Calculated properties

RuIrSi$_2$ (ruthenium iridium silicide) [#4] by PBE (remark: doubtful: it includes the strain energy of another functional's geometry) => energy of formation -0.54 eV/atom
intermetallic Mo$_4$IrPt$_2$Ag [#25], biaxially strained by -0.75% in the (001) plane by LDA => calculated band gap 0.00 eV